Computed values

* amorphous HfO2 with 6.7 OH per nm², reaction O-H* + HfCp(NMe2)3 → O-Hf(C5H5)(NMe2)2* + HNMe2 (HfCp(NMe2)3 = (cyclopentadienyl)tris(dimethylamido)hafnium) at a full inhibitor layer of 1,2,4-triazole (bound by triazole + OH* → C2H2N3* + H2O; 4.2 per nm²), less one molecule per cell,, 1.19 nm² cell, gas at 10 Pa: transition-state theory on optB88-vdW//r²SCAN+rVV10 (remark: not checked against measurements; a surface atom is drawn up, over an unknown barrier; from a constrained structure, not a true saddle; one patch of a glass that a learned potential made; the top may be a constrained point on the way into the layer; with estimated vibrations) log10 of net reaction events per site per second at 150 °C, disregarding competing reactions -7.9, log10 of net reaction events per site per second at 250 °C, disregarding competing reactions -7.5, log10 of net reaction events per site per second at 350 °C, disregarding competing reactions -7.3
* bare (100) face of TiN, reaction [C2H3O2]* + Ru(EtCp)(NC4H4) → EtCp* + [C2H3O2]Ru(NC4H4)* (Ru(EtCp)(NC4H4) = (ethylcyclopentadienyl)(pyrrolyl)ruthenium) at a full inhibitor layer of acetic acid (bound by AcOH → C2H3O2* + ½ H2; 5.6 per nm²), 1.78 nm² periodic slab, gas held at 10 Pa: transition-state theory on r²SCAN+rVV10 (remark: not checked against measurements; from a constrained structure, not a true saddle; its electronic state is in doubt; the final products' energy is unknown; with estimated vibrations) log10 of net reaction events per site per second at 150 °C, disregarding competing reactions -55.1, log10 of net reaction events per site per second at 250 °C, disregarding competing reactions -44.8, log10 of net reaction events per site per second at 350 °C, disregarding competing reactions -37.7